Computed values

Q: What does r2SCAN give for Ag<sub>2</sub>InAlTe<sub>4</sub> (I-4, no. 82)?
A: The lowest ω<sub>opt</sub>(Γ) (< 0 if imaginary) is 30.16 cm^-1, the average lattice thermal conductivity at 300 K is 1.782 W m⁻¹ K⁻¹, the in-plane (⊥ c) lattice thermal conductivity at 300 K is 1.820 W m⁻¹ K⁻¹, the κ<sub>L</sub> along the c axis at 300 K is 1.705 W m⁻¹ K⁻¹ and the mean κ<sub>lat</sub> of the monoisotopic crystal at T = 300 K is 1.787 W m⁻¹ K⁻¹.

Q: What does r2SCAN give for KBiTeSe (R3m)?
A: The maximum zone-centre vibrational frequency of the computational cell is 144.1 cm^-1.

Task: estimate the PBEsol result for GeBiF<sub>5</sub> (C2/c, no. 15).
Answer: bulk modulus 23 GPa

Task: estimate the HISS result for Cd<sub>3</sub>Zn<sub>2</sub>Se<sub>2</sub>Te<sub>3</sub> (R3m, no. 160).
Answer: theoretical E<sub>g</sub> 1.6 eV